Benchmark for Na4MgGe2Se6 (C2)

### Band gap
| source | value | notes |
|---|---|---|
| DFT (r2SCAN) | 2.32 eV | calculated |
| r2SCAN+rVV10 | 2.59 eV | calculated |
| M05 | 3.82 eV | calculated |
| LAK | 2.63 eV | calculated |
| DD-RSH-CAM with spin-orbit coupling | 3.64 eV | calculated |
| hybrid DFT (HSE06) | 2.85 eV | calculated |
| DFT (PBEsol) | 1.88 eV | calculated |
| experiment | 2.53 eV | - |